When Bi$_3$InS$_6$ (Cmc2$_1$, #36) is calculated with HSE06+SOC, the intrinsic S$_{aa}$(900 K) is 209 uV/K, the S$_b$ (undoped, 900 K) is -466 uV/K and the thermoelectric power of the undoped crystal parallel to the c axis at 900 K is -354 uV/K.